DFT results

When one impact of a neutral 25 eV Ar atom on bare (111) face of Al (impact along the surface normal, target point offset 0.1 Å from the highest Al, initial lateral distances 0.10 Å to top Al and 1.54 Å to subsurface Al (2.5 Å deep), substrate temperature 0 K, depths referenced to the highest host atom, positive inward) is calculated with r2SCAN molecular dynamics (remark: one trajectory, not a mean), the kinetic energy of the substrate at t = 68.5 fs is 11.61 eV, the kinetic energy of the substrate at t = 111.9 fs is 6.65 eV, the kinetic energy of the substrate at t = 154.7 fs is 6.96 eV, the kinetic energy of the substrate at t = 197.6 fs is 5.61 eV, the kinetic energy of the substrate at t = 256 fs is 5.34 eV and the kinetic energy of the substrate at t = 283.3 fs is 3.87 eV.
When one impact of a neutral 25 eV Ne atom on Cl/Si0.5Ge0.5(100)-(2×1) at a coverage of 1 Cl per dimer atom (θ = 0°, impact point 0.1 Å from the uppermost Si atom, impact parameter 0.64 Å to an Cl at +1.9 Å and 0.10 Å to an Si at 0 Å relative to the top, T_s = 0 K, depth positive below the highest host atom, negative above) is calculated with r2SCAN molecular dynamics (remark: one trajectory, not a mean), the kinetic energy of the substrate at t = 0.8 fs is 0.00 eV, the kinetic energy of the substrate at t = 5 fs is 0.00 eV, the kinetic energy of the substrate at t = 9.3 fs is 0.02 eV, the kinetic energy of the substrate at t = 14 fs is 1.21 eV, the kinetic energy of the substrate at t = 16.5 fs is 4.33 eV and the kinetic energy of the substrate at t = 22.2 fs is 12.59 eV.
When one impact of a neutral 15 eV Ar atom on rearranged amorphous Si3N4 with F and NH (incident along the surface normal, impact point 0.1 Å from the centre of the widest gap among the topmost atoms, path 0.24 Å from H at 1.7 Å below the top and 0.37 Å from N at 2.5 Å below the top, substrate at 0 K, depths relative to the highest host atom, positive downward) is calculated with r2SCAN molecular dynamics (remark: the total energy wasn't well conserved; one trajectory, not a mean; a learned potential made the glass), the kinetic energy of the substrate at t = 278.4 fs is 3.18 eV.
When one impact of a neutral 5 eV F atom on initially clean buckled-dimer Si(100)-p(2×2) with 13.5 F atoms added per nm² (normal incidence, aimed 0.1 Å from the highest Si atom, on a line passing 1.30 Å from F 0.8 Å above the top and 1.50 Å from F 0.6 Å above the top, slab at 0 K, depth measured below the host's highest atom, negative above it) is calculated with r2SCAN molecular dynamics (remark: the total energy wasn't well conserved; one trajectory, not a mean), the kinetic energy of the substrate at t = 1.2 fs is 0.00 eV, the kinetic energy of the substrate at t = 9.8 fs is 0.02 eV, the kinetic energy of the substrate at t = 18.3 fs is 0.25 eV, the kinetic energy of the substrate at t = 28.9 fs is 2.90 eV, the kinetic energy of the substrate at t = 30.4 fs is 3.24 eV and the kinetic energy of the substrate at t = 41.3 fs is 3.09 eV.
When one impact of a neutral 25 eV Ne atom on bare W(110) (incident along the normal, on a line that passes 0.87 Å from W at the top and 0.84 Å from W 2.1 Å below the top, slab at 0 K, depths below the host's highest atom, negative above it) is calculated with r2SCAN molecular dynamics (remark: one trajectory, not a mean), the kinetic energy of the substrate at t = 0.8 fs is 0.00 eV, the kinetic energy of the substrate at t = 5 fs is 0.00 eV, the kinetic energy of the substrate at t = 9.3 fs is 0.00 eV, the kinetic energy of the substrate at t = 13.5 fs is 0.00 eV, the kinetic energy of the substrate at t = 18.3 fs is 0.31 eV and the kinetic energy of the substrate at t = 20.5 fs is 1.38 eV.
We ran r2SCAN molecular dynamics on one impact of a neutral 25 eV H atom on monolayer of WSe2 (incident along the normal, on a line that passes 0.51 Å from Se at the top and 1.48 Å from W 1.7 Å below the top, slab at 0 K, depths below the host's highest atom, negative above it) (remark: the pseudopotentials make the closest collision's repulsion too low; one trajectory, not a mean) and found that its kinetic energy of the substrate at t = 6.2 fs is 0.50 eV, its kinetic energy of the substrate at t = 7.4 fs is 0.59 eV, its kinetic energy of the substrate at t = 7.7 fs is 0.84 eV, its kinetic energy of the substrate at t = 8.9 fs is 1.60 eV, its kinetic energy of the substrate at t = 10.8 fs is 1.58 eV and its kinetic energy of the substrate at t = 13.6 fs is 1.49 eV.
When one impact of a neutral 50 eV Ar atom on α-cristobalite SiO2(101), 2.4 nm⁻² OSiMe3 + 2.4 nm⁻² OH (incident along the normal, on a line that passes 1.79 Å from H 0.4 Å above the top and 1.19 Å from H 0.1 Å below the top, slab at 0 K, depths below the host's highest atom, negative above it) is calculated with r2SCAN molecular dynamics (remark: one trajectory, not a mean), the kinetic energy of the substrate at t = 423 fs is 6.54 eV.
When one impact of a neutral 50 eV Ar atom on fluorinated m-HfO2(-111) slab with F coverage of 18.3 nm⁻² (incident along the surface normal, path 1.88 Å from F at 1.8 Å above the top and 1.18 Å from F at 1.2 Å above the top, substrate at 0 K, depths relative to the highest host atom, positive downward) is calculated with r2SCAN molecular dynamics (remark: one trajectory, not a mean), the kinetic energy of the substrate at t = 30.8 fs is 19.63 eV, the kinetic energy of the substrate at t = 151.4 fs is 13.61 eV, the kinetic energy of the substrate at t = 271.1 fs is 11.53 eV, the kinetic energy of the substrate at t = 325.1 fs is 11.40 eV, the kinetic energy of the substrate at t = 397.1 fs is 9.89 eV and the kinetic energy of the substrate at t = 439.1 fs is 9.84 eV.